Computed values

With r²SCAN+rVV10, we obtain for Pb3TiO6 (Cmc21, no. 36) (remark: has imaginary modes; without LO-TO splitting) a highest phonon wavenumber at q = 0 (without LO–TO splitting) of 796 cm-1. Calculations on NaNdS2 (R-3m, no. 166) with r2SCAN (remark: without LO-TO splitting) yield a highest phonon wavenumber at q = 0 (without LO–TO splitting) of 264 cm-1. Calculations on Ga4SbAs3 (P-43m) with r²SCAN+rVV10 (remark: without LO-TO splitting) yield a highest phonon wavenumber at q = 0 (without LO–TO splitting) of 256 cm-1. Calculations on SrNi2V2O8 (R-3, no. 148) with r²SCAN+U (remark: without LO-TO splitting) yield a highest phonon wavenumber at q = 0 (without LO–TO splitting) of 957 cm-1. Calculations on Na2CaV4O12 (P4/nbm, no. 125) with r2SCAN (remark: without LO-TO splitting) yield a highest phonon wavenumber at q = 0 (without LO–TO splitting) of 986 cm-1. With r²SCAN+rVV10, we obtain for CdIn4Sb4Se (R3m, no. 160) (remark: without LO-TO splitting) a highest phonon wavenumber at q = 0 (without LO–TO splitting) of 205 cm-1. With r2SCAN, we obtain for Pt5ZnP (P4/mmm, no. 123) (remark: without LO-TO splitting) a highest phonon wavenumber at q = 0 (without LO–TO splitting) of 336 cm-1. Calculations on KNaEuNbO5 (P4/nmm, no. 129) with r2SCAN (remark: without LO-TO splitting) yield a highest phonon wavenumber at q = 0 (without LO–TO splitting) of 803 cm-1.